{"compound": "amorphous SiO2 of ordinary density, built by bond switching", "system": "one HF molecule, at one cell's lowest site, centred 2.7 Å from the nearest atom of the undisturbed glass, closest contact H to O 1.76 Å, at rest", "method": "r2SCAN+rVV10", "remark": "the glass is a bond-switching model", "Bader charge q_mol of the molecule [e]": -0.04, "intramolecular bond length [Å]": 0.949, "max. glass-atom displacement [Å]": 0.12, "glass strain energy [eV]": 0.06}
{"compound": "zinc blende gallium phosphide", "space_group": "F-43m, #216", "system": "Mo-for-Ga substitution, net magnetization 2 μB (q = +1), 1 μB (q = 0)", "method": "DD-r2SCAN", "offset ΔQ of the potential energy curve minima for charge states +1 and 0 [amu^½ Å]": 1.02, "maximum atomic displacement between charge states +1 and 0 [Å]": 0.03}
{"compound": "bare Al(111)", "system": "Al atom (bonded to O and 2 C) of intact adsorbed AlMe2(OiPr), coverage 0.91 per nm²", "method": "PBEsol ΔSCF on r2SCAN+rVV10 geometries", "remark": "its lab check passed, but had no case like this", "Al 2p3/2 core-level binding energy (CLBE, Fermi-level reference, aligned to one measured peak) [eV]": 72.92, "E_B(Al 2p3/2) − E_B(substrate Al 2p3/2) [eV]": 0.28}
{"compound": "tetragonal iridium oxide", "space_group": "P4_2/mnm, #136", "system": "Pt-for-Ir substitution, rich limits from the elemental reference phases or the onset of spontaneous vacancy formation, neglecting secondary compound phases", "method": "PBEsol on r2SCAN geometries", "remark": "not checked against measurements", "solution energy of Pt under Ir-rich conditions, relative to bulk Pt [eV]": 1.07, "solution energy of Pt under O-rich conditions, relative to bulk Pt [eV]": -1.59}
{"compound": "wurtzite gallium nitride", "system": "Li-for-Ga substitution next to an O-for-N substitution, charge 0, spin 1/2, about Cs symmetry, nucleus: O with 3 Ga at 1.95 to 1.97 Å and 1 Li at 2.01 Å, part of the defect, 3.49 Å from the atom with the most spin", "method": "r2SCAN on HSE06 geometries", "remark": "in a test radical the isotropic part was over 25% off the all-electron value", "¹⁷O isotropic hyperfine coupling constant [MHz]": 0.06, "¹⁷O anisotropic HFCC A_aniso (A∥ = A_iso + 2A_aniso) [MHz]": -0.71}
{"compound": "B2H6/Pd(111), clean surface", "system": "associative (non-dissociative) adsorption at 0.95 nm⁻²", "method": "vdW-DF2", "remark": "the same calculation in r2SCAN+rVV10 missed its lab check; at best metastable, as a reacted form is lower in r2SCAN+rVV10", "E_ad (negative values indicate attraction to the surface) [eV]": -0.31}
{"compound": "one N2 molecule on free-standing 1L 1H-WS2 with a closest-spaced pair of S vacancies, one in the upper and one in the lower face", "method": "RPBE-D3(0) on r2SCAN+rVV10 geometries", "remark": "r2SCAN+rVV10 missed its lab check on the few such cases measured; one such state, which may not be the lowest", "energy relative to the free gas, dissociated and chemisorbed [eV]": -1.83}
{"compound": "O dangling bond (backed by two Hf) with Cl in place of the O near the interface of amorphous HfO2 on monolayer MoS2", "system": "a-HfO2 side of interface 2, d = 1.2 Å", "method": "HISS", "remark": "one site in one model; not checked against measurements", "passivation reaction energy (negative if exothermic) exchanging atoms with Cl2 molecules and O2 molecules (Fermi level at mid-gap of monolayer MoS2) [eV]": -0.14}
{"compound": "amorphous Ga-Zn oxide (Ga:Zn = 2:1)", "system": "Ga atom (neighbours O at 1.83, 1.86, 1.87 and 1.87 Å; nearest metal Ga at 2.91 Å), defect-free, quenched sample 3", "method": "LAK ΔSCF on r2SCAN geometries", "remark": "not checked against measurements; a learned potential made the glass", "Ga 2p chemical shift in binding energy, referenced to the average of all Ga sites in the defect-free film [eV]": 0.14}
{"compound": "outward diffusion of F at the Al/Rh-terminated RhAl(110) surface", "system": "the most weakly bound atom of an adsorbed layer of 10.6 F atoms/nm² (8 per cell), with the others left on the surface, from its most stable site 2.15 to 4.3 Å deep to that on the surface", "method": "RPBE + harmonic transition-state theory on rescaled rev-vdW-DF2 geometries and vibrations", "remark": "not checked against measurements; the layer reconstructs the surface, and other reconstructions may be lower; metastable, as a structure with a displaced host atom lies over 1 eV lower", "lg(k/s⁻¹) at 200 °C": 10.9, "lg(k/s⁻¹) at 300 °C": 11.2, "lg(k/s⁻¹) at 400 °C": 11.4}
{"compound": "hexagonal niobium disilicide", "space_group": "P6_222, #180", "system": "carbon trapped by the silicon vacancy, C coordinated by 3 Si, vacancy formation energy included, C from CH4 releasing H2, removed Si referenced to elemental Si", "method": "PBEsol on rescaled r2SCAN geometries", "remark": "not checked against measurements", "E_sol (no ZPE) [eV]": 5.12, "impurity solution energy after r2SCAN zero-point correction [eV]": 4.56}
{"compound": "4H-SiC", "space_group": "P63mc", "system": "Si on C's site next to Ti on Si's site, 4H polytype, charge -1, spin 1/2, on the quasi-cubic site of C and the quasi-cubic site of Si, about Cs symmetry, nucleus: Si with 3 Si at 2.17 Å and 1 Ti at 2.35 Å, part of the defect, 2.35 Å from the atom with the most spin", "method": "DD-PBE0 on HSE06 geometries", "Voronoi spin population of the atom [electrons]": 0.012}
{"compound": "free-standing (101) slab of tetragonal (P42/nmc) ZrO2 with 6 cation layers", "system": "indexed to 3.6 Å × 3.6 Å × 5.2 Å, 2 H2O adsorbed on either face, 2 Y for Zr with 1 O vacancy per 45 Å² of cell area, dopants mid-slab", "method": "LDA on r2SCAN+rVV10 geometries", "remark": "not checked against measurements", "dissolution energy of bixbyite Y2O3 with displaced host cations forming monoclinic ZrO2 [eV per Y]": -0.194}
{"compound": "gaseous SbH2(NiPr2)", "system": "name: (diisopropylamido)dihydridoantimony", "method": "ωB97X-D3(BJ)", "shortest centre–ligand Sb–H bond distance [Å]": 1.707, "max. central atom-ligand distance d(Sb-H) [Å]": 1.720, "d(Sb–N) [Å]": 2.011, "H–Sb–H valence angle [°]": 91, "H-Sb-N bond angle (min.) [°]": 94, "largest ∠H–Sb–N [°]": 98}
{"compound": "1T-HfS2", "space_group": "P-3m1", "system": "B on S's site", "method": "r2SCAN+rVV10 with HSE06 band edges", "ZPL position for hole capture by a center of charge +1 [eV]": 1.01, "relaxation energy for hole capture in charge state +1 [eV]": 0.35, "⟨ħω⟩ (h⁺ capture, initial q = +1) [meV]": 40, "lower bound on the Huang–Rhys factor S for hole capture in charge state +1": 8.7, "classical energy barrier for hole capture by multiphonon emission at charge +1 [eV]": 0.32, "300 K emission peak width (FWHM) for capture of a VBM hole by the +1 charge state [eV]": 0.34}
{"compound": "reaction Ru(cymene)(tmm)* → Ru(cymene)* + tmm* on Ru(0001) precovered with 3.8 NH per nm²", "system": "1.59 nm² cell, cymene: p-cymene, tmm: trimethylenemethane", "method": "RPBE//rev-vdW-DF2", "remark": "the path may rise further; only an estimate, as no saddle converged; the reactant is unbound in this method, so this means little", "transition-state energy relative to the adsorbed reactant [eV]": 0.89}